Simulation summary

[DFT-PBEsol] Ru3RhAl4 (Pmmm): electronic density of states near the Fermi level (within about 0.2 eV) = 0.659 states/eV per atom, GH = 115.5 GPa, E_Hill = 294.6 GPa, Poisson's ratio (Voigt–Reuss–Hill average) = 0.275, polycrystalline longitudinal sound velocity = 6.775 km/s, shear sound speed (polycrystalline) = 3.773 km/s